Ti6GaO (R-3, No. 148) was studied in LDA, where its density of states within about 0.2 eV of the Fermi level equals 0.942 states/eV per atom.
Within GGA-PBEsol, Hf2VIn (P4/mmm, No. 123) is found to have a bulk modulus of 121 GPa.
Within HSE, Cd3HgSTe3 (P3m1, No. 156) (-0.5% uniaxial strain along [11-20]) is found to have a computed band gap of 0.35 eV.
Within GGA-PBEsol, RbNaTa2O6 (Fm-3m, No. 225) is found to have a volume of 12.7 Å³/atom.
Ca3InPd4 (Im-3m) was studied in LDA, where its formation energy equals -0.71 eV/atom.
Al5P2AsSb2 (I-4m2, No. 119) was studied in r2SCAN+SOC, where its mean electron effective mass equals 0.34 m_e.
Within r²SCAN, ScSbO4 (I41/a) (remark: doubtful) is found to have a hole mass (harmonic mean over directions) of 2.826 m_e.
Within r²SCAN, Cd6SSeTe4 (P3m1) is found to have a computed smallest direct gap of 0.700 eV.
LuHf2Ir3Co3In3 (Imm2) was studied in r²SCAN (remark: not the ground state), where its density of states within about 0.4 eV of the Fermi level equals 0.403 states/eV per atom, its spin polarisation near the Fermi level equals 22.26 %, its highest zone-centre vibration of the computed cell equals 202.6 cm⁻¹, its largest spin moment on one atom equals 1.324 μB and its energy of mixing from LuIrCoIn and HfIrCoIn in the F-43m structure equals -25.33 meV/atom.
Li3Tl2Br5 (C2/m, No. 12) was studied in r²SCAN, where its static dielectric constant equals 15.2.
Within GGA-PBEsol, Pb4CdS3Se2 (I4mm, No. 107) (+2.25% biaxial strain in the (110) plane) is found to have a volume of 26.7 Å³/atom.
Within GGA-PBEsol, Sr2RhAuN (P4/mmm, No. 123) is found to have a phonon-limited resistivity at 300 K of 7.4 μΩ cm.